## NiP3 (nickel triphosphide) (Im-3, #204)
r²SCAN results
electric field gradient (EFG) Vzz at nickel nuclei: -1.24 ×10²¹ V/m²
EFG asymmetry parameter η at the Ni site: 0.00
magnitude of CQ(Ni): 4.85 MHz
highest pure quadrupole resonance frequency of nickel: 2.43 MHz
electric field gradient (EFG) Vzz at phosphorus nuclei: 4.26 ×10²¹ V/m²
EFG asymmetry parameter η at the P site: 0.61

## Rb2Fe(SO4)2·6H2O Tutton salt
r2SCAN+U results
electric field gradient (EFG) Vzz at sulfur nuclei: -0.70 ×10²¹ V/m²
EFG asymmetry parameter η at the S site: 0.48
magnitude of CQ(S): 1.18 MHz
highest pure quadrupole resonance frequency of sulfur: 0.612 MHz

## ScGaGe (Cmcm, #63)
r²SCAN results
electric field gradient (EFG) Vzz at scandium nuclei: 0.68 ×10²¹ V/m²
EFG asymmetry parameter η at the Sc site: 0.20
magnitude of CQ(Sc): 3.59 MHz
highest pure quadrupole resonance frequency of scandium: 0.767 MHz
electric field gradient (EFG) Vzz at gallium nuclei: -1.31 ×10²¹ V/m²
EFG asymmetry parameter η at the Ga site: 0.51

## Sr2MgIr (R3m, #160)
r2SCAN+rVV10 results
electric field gradient (EFG) Vzz at magnesium nuclei: 2.47 ×10²¹ V/m²
EFG asymmetry parameter η at the Mg site: 0.00
magnitude of CQ(Mg): 11.9 MHz
highest pure quadrupole resonance frequency of magnesium: 3.56 MHz

## KNdPdO3 (C2/m)
r²SCAN results
electric field gradient (EFG) Vzz at potassium nuclei: -0.97 ×10²¹ V/m²
EFG asymmetry parameter η at the K site: 0.25
magnitude of CQ(K): 1.42 MHz
highest pure quadrupole resonance frequency of potassium: 0.717 MHz

## Sc12Ni5Sb (Immm, #71)
r²SCAN results
electric field gradient (EFG) Vzz at antimony nuclei: 5.42 ×10²¹ V/m²
EFG asymmetry parameter η at the Sb site: 0.13
magnitude of CQ(Sb): 71.2 MHz
highest pure quadrupole resonance frequency of antimony: 21.3 MHz

## Ti3CoPt2 (P4/mmm, #123)
r²SCAN results
electric field gradient (EFG) Vzz at cobalt nuclei: 3.44 ×10²¹ V/m²
EFG asymmetry parameter η at the Co site: 0.00
magnitude of CQ(Co): 35.0 MHz
highest pure quadrupole resonance frequency of cobalt: 7.50 MHz

## Ba(N3)2 (barium diazide) (P2_1/m, #11)
r²SCAN results
electric field gradient (EFG) Vzz at barium nuclei: -6.04 ×10²¹ V/m²
EFG asymmetry parameter η at the Ba site: 0.86
magnitude of CQ(Ba): 34.5 MHz
highest pure quadrupole resonance frequency of barium: 19.3 MHz

## Na3Bi2SbTe6 (C2/m)
r2SCAN+rVV10 results
electric field gradient (EFG) Vzz at bismuth nuclei: 3.16 ×10²¹ V/m²
EFG asymmetry parameter η at the Bi site: 0.09
magnitude of CQ(Bi): 32.2 MHz
highest pure quadrupole resonance frequency of bismuth: 5.36 MHz
electric field gradient (EFG) Vzz at antimony nuclei: 1.47 ×10²¹ V/m²
EFG asymmetry parameter η at the Sb site: 0.20

## ThRhH6 (R-3m, #166)
r²SCAN results
electric field gradient (EFG) Vzz at thorium nuclei: 23.7 ×10²¹ V/m²
EFG asymmetry parameter η at the Th site: 0.00
magnitude of CQ(Th): 1781 MHz
highest pure quadrupole resonance frequency of thorium: 534 MHz
electric field gradient (EFG) Vzz at rhodium nuclei: -1.52 ×10²¹ V/m²
EFG asymmetry parameter η at the Rh site: 0.00

## Ba2(CN2)BrCl (Cm, #8)
r2SCAN+rVV10 results
electric field gradient (EFG) Vzz at chlorine nuclei: 0.38 ×10²¹ V/m²
EFG asymmetry parameter η at the Cl site: 0.71
magnitude of CQ(Cl): 0.756 MHz
highest pure quadrupole resonance frequency of chlorine: 0.408 MHz

## LaPdAl (Pnma, #62)
r²SCAN results
electric field gradient (EFG) Vzz at lanthanum nuclei: 10.5 ×10²¹ V/m²
EFG asymmetry parameter η at the La site: 0.04
magnitude of CQ(La): 52.5 MHz
highest pure quadrupole resonance frequency of lanthanum: 11.3 MHz
electric field gradient (EFG) Vzz at palladium nuclei: 16.7 ×10²¹ V/m²
EFG asymmetry parameter η at the Pd site: 0.04